- calcium palladium germanide (Ca<sub>3</sub>Pd<sub>2</sub>Ge<sub>4</sub>) (C2/m): r²SCAN formation energy -0.73 eV per atom
- Sc2Co3Zn (P63/mmc): r²SCAN formation energy -0.31 eV per atom
- praseodymium neodymium nitride (Pr<sub>4</sub>NdN<sub>5</sub>) (I4): r²SCAN formation energy -1.52 eV per atom
- Nb<sub>2</sub>Rh<sub>2</sub>InBi intermetallic (I-42d): r²SCAN formation energy -0.36 eV per atom
- TiVCP (P6<sub>3</sub>mc): r²SCAN formation energy -0.98 eV per atom
- CsAl(SeO<sub>4</sub>)<sub>2</sub> (C2/m): r²SCAN formation energy -1.51 eV per atom
- C22H27Cl2NPb (C2): r2SCAN+rVV10 formation energy -0.07 eV per atom
- titanium iron silicide (TiFe<sub>6</sub>Si<sub>5</sub>) (Immm): r²SCAN formation energy -0.37 eV per atom
- ScPdSn intermetallic (P-62c): r²SCAN formation energy -0.88 eV per atom
- Mg<sub>2</sub>Pd<sub>4</sub>InSn intermetallic (R-3m): r²SCAN formation energy -0.69 eV per atom
- HfGaAl intermetallic (Cmmm): r²SCAN formation energy -0.46 eV per atom
- FeNi<sub>3</sub>Pd intermetallic (P-1): r²SCAN formation energy -0.05 eV per atom
- YCoIn<sub>2</sub> intermetallic (Cmcm): r²SCAN formation energy -0.33 eV per atom
- Ba2AuSb (Fm-3m): r2SCAN+rVV10 formation energy -1.10 eV per atom
- VAs (Cmcm): r²SCAN formation energy -0.53 eV per atom
- IrTe<sub>2</sub>Br (R3m): r2SCAN+rVV10 formation energy -0.28 eV per atom
- zinc lead phosphide (ZnPbP<sub>14</sub>) (Pnma): r²SCAN formation energy -0.11 eV per atom
- HgZrI2 (R3m): r2SCAN+rVV10 formation energy -0.69 eV per atom
- SbAsO<sub>4</sub> (P2<sub>1</sub>/c): r²SCAN formation energy -1.32 eV per atom
- Cs2RuF8 (C2/m): r²SCAN formation energy -2.26 eV per atom
- RbNaTaBr6 (P-31c): r2SCAN+rVV10 formation energy -1.36 eV per atom
- LaIBrF (R3m): r2SCAN+rVV10 formation energy -2.89 eV per atom
- C<sub>12</sub>H<sub>16</sub>Cd<sub>5</sub>Cl<sub>2</sub>N<sub>28</sub>O<sub>2</sub> (P-1): r2SCAN+rVV10 formation energy -0.02 eV per atom
- C<sub>4</sub>H<sub>6</sub>CuN<sub>3</sub> (I-42d): r2SCAN+rVV10 formation energy -0.07 eV per atom